Calculated properties

Q: What does r²SCAN+rVV10 give for Cd32Te32Cl in P-43m (no spin)?
A: The volume per atom is 34 Å^3/atom.

Task: estimate the r²SCAN+rVV10 result for a (010)-oriented surface of AgBi₃ in Imm2.
Answer: work function 4.1 eV

Task: estimate the DFT (r2SCAN) result for Sc₆As₂S in P6̄2m.
Answer: bulk elastic modulus 93 GPa

Task: estimate the hybrid DFT (HSE06) result for Sr₄BiO₆ in R3̄c.
Answer: calculated direct gap Eg^dir 2.54 eV

Task: estimate the r²SCAN+rVV10 result for Ba₂Mg₇ in R3̄m.
Answer: volume per atom 31 Å^3/atom

Q: What does DFT (r2SCAN) give for CeCu3Mn4O12 in Im-3?
A: The volume per atom is 10 Å^3/atom.

Q: What does r²SCAN+rVV10 give for ordered Mg₀.₂₅Zn₀.₇₅S in P4̄3m?
A: The elongation of the equilibrium crystal shape is 1, the equilibrium crystal shape (ECS) flatness is 1, the surface area fraction of the dominant form on the equilibrium crystal shape is 97 %, the weighted surface energy of the Wulff shape is 0.71 J/m^2, the nanoparticle formation energy (size 5 nm) is -1.010 eV atom⁻¹ and the degree of sphericity of the equilibrium crystal habit is 0.91.

Q: What does an optimally tuned hybrid (PBE-based, with a spin-orbit correction) give for LiCuO in I4/mmm?
A: The calculated difference between the minimum direct gap and the fundamental gap with the optimally tuned hybrid functional is 0.70 eV.

Q: What does r²SCAN+U give for Ba₅SrLa₂Fe₄O₁₅ in Cc?
A: The theoretical density is 5.88 g cm⁻³ and the energy above the convex hull of competing phases is -13 meV/atom.

Q: What does DFT-PBEsol give for LaAgSi₂ in Cmcm?
A: The net spin moment is 0.0 μ_B/atom.

Task: estimate the DFT (r2SCAN) result for the (150) surface of Zr2ZnN in Cmcm.
Answer: E_ads(H) from r2SCAN -0.824 eV

Task: estimate the DFT (r2SCAN) result for the point defect Bᵢ in Fe₇Ni₂ in P3̄m1.
Answer: B binding energy (one added atom) -1.29 eV, relaxation volume of one B interstitial 8.2 Å^3 and Δμ_tot of the cell upon incorporation of a single B atom -1.43 μB

Task: estimate the DFT (r2SCAN) result for a (11̄1)-oriented surface of Na₄WO₅ in P1̄.
Answer: surface formation energy 0.6 J/m^2

Task: estimate the hybrid DFT (HSE06) result for ordered MgSnSb₁.₅P₀.₅ in C2.
Answer: calculated direct gap Eg^dir 1.10 eV

Task: estimate the DFT (r2SCAN) result for CaFe₂As₂ in I4/mmm.
Answer: formation energy from the elements -0.6 eV atom⁻¹

Task: estimate the RPBE result for the (110) surface of TiFeCoAl in F-43m.
Answer: DFT (RPBE) adsorption energy for N* -1.67 eV